{"formula": "tantalum niobium nitride (TaNbN2)", "sg": "No. 187", "xc": "PBE", "density of states within about 0.2 eV of the Fermi level [states/eV per atom]": 0.070}
{"formula": "Mg2Zn2Si4P3N5", "sg": "P1", "xc": "PET-OMat-S (machine-learned potential)", "volume [Å³/atom]": 13.8}